Simulation summary

compound; space group; system; method; remark; ionisation energy [eV]; experiment
HgCdSSe; #160; (11-20) surface, 4.2 Å film; PBE; -; 5.61; -
monoclinic hafnium(IV) oxide; -; (0 1 0) surface, 10.3 Å film; HSE06@PBE; -; 4.81; -
HfNI; R-3m; sheet, 3 layers; PBE; -; 4.75; -
ZrHfS4; -; two-dimensional structure; PBE; -; 6.44; -
Cd5Se2Te3; Cm; (010) surface, 9.1 Å film; LDA; -; 5.62; -
titanium monosulphide; #187; (11-20) surface, 6.5 Å film; r2SCAN+rVV10; -; 3.86; -
β-beryllium monoxide; -; (1 0 0) surface, 11.5 Å film; HSEsol; -; 8.16; -
AlGa2P3; #119; (1 0 0) surface, 7.7 Å film; RPBE; -; 5.45; -
In2PAs; #160; (11-20) surface, 8.6 Å film; PBE; -; 5.06; -
ZnYPO; #166; (11-20) surface, 7.7 Å film; PBE; -; 3.98; -
Al2InN2P; #156; (11-20) surface, 3.5 Å film; r²SCAN; -; 5.91; -
Ga3AlP3As; R3m; (11-20) surface, 3.9 Å film; PBEsol; -; 5.60; -
InSb3S3Te3; -; sheet; PBE; doubtful; 5.48; -
zirconium titanate; #18; (0 1 0) surface, 12.8 Å film; optB88-vdW; -; 6.89; -
BiSbS3; #160; two-dimensional structure, 1 layer; LDA; doubtful; 6.29; -
C; Fd-3m; (111) surface, 4.1 Å film, hydrogen-capped; PBEsol; -; 4.09; -
CsCl-type TlI; Pm-3m; (110) surface, 14.9 Å film; HSE06@PBE; -; 5.96; TlI (Cmcm): ionisation energy = 5.6 eV (p-type)
BiSb3SeS3Te2; -; two-dimensional structure; HSEsol; doubtful; 6.21; -
GaAlN2; Pmn21; (100) surface, 9.4 Å film; PBE+D3; -; 5.87; -
PtNa2H6; #225; (1 1 1) surface, 12.5 Å film; r²SCAN; -; 6.11; -
B3 aluminum monophosphide; -; (1 1 0) surface, 9.7 Å film; SCAN; -; 5.98; -
BaAg2SnSe4; I222; (010) surface, 11.6 Å film; HSE06@PBE; -; 5.97; -
Si2GeSn; #160; (11-20) surface, 8.1 Å film, hydrogen-capped; r²SCAN; -; 4.71; -
In3P2Sb; #44; (0 1 0) surface, 19.3 Å film; PBE; -; 4.58; -
MgNaAs; #129; (1 0 1) surface, 11.2 Å film; PBEsol; -; 4.83; -
GeSb2Se2Te2; #160; two-dimensional structure, 1 layer; LDA; doubtful; 5.31; -
Cd2SSe; #129; (1 0 0) surface, 4.0 Å film; LDA; -; 5.41; -
zirconium orthogermanate; #12; (1 0 0) surface, 5.6 Å film; PBEsol; -; 6.55; -
Sb4SeS5; -; sheet; LDA; doubtful; 6.23; -
Hf2SnS6; C2/m; sheet, 1 layer; optB88-vdW; -; 6.96; -
SnGeSe4; #12; two-dimensional structure, 2 layers; r²SCAN; -; 6.02; -
tetragonal scheelite bismuth vanadium tetraoxide; #88; (0 0 1) surface, 5.8 Å film; PBEsol; -; 7.29; -